Calculated properties

DFT (LDA) run on SnCd2PbTe4 [Pmmm, orthorhombic] finished: cell volume per atom = 28.6 Å³/atom
DFT (r2SCAN) run on Zn4CoPtScLa [Amm2, orthorhombic] finished: cell volume per atom = 17.9 Å³/atom